AlO(OH) (R3m)
functional: DFT-r2SCAN
ion-clamped dielectric constant: 2.79
min. optical phonon freq. (Γ point): 374 cm^-1
highest Γ-point phonon frequency including LO–TO splitting: 2951 cm^-1
average polar-mode frequency ⟨ω⟩: 516 cm^-1

tetragonal hafnium zirconium titanium oxide Hf3Zr4TiO16 (I-4m2)
functional: DFT-r2SCAN
ion-clamped dielectric constant: 5.11
minimum optical vibrational frequency: 97 cm^-1
highest Γ-point phonon frequency including LO–TO splitting: 760 cm^-1

orthorhombic perovskite YScO3
functional: DFT-r2SCAN
ion-clamped dielectric constant: 4.35
min. optical phonon freq. (Γ point): 96 cm^-1
highest Γ-point phonon frequency including LO–TO splitting: 705 cm^-1
average polar-mode frequency ⟨ω⟩: 167 cm^-1

Sr2WO5 (Pnma)
functional: r²SCANh
ion-clamped dielectric constant: 3.92
min. optical phonon freq. (Γ point): -73 cm^-1
highest Γ-point phonon frequency including LO–TO splitting: 892 cm^-1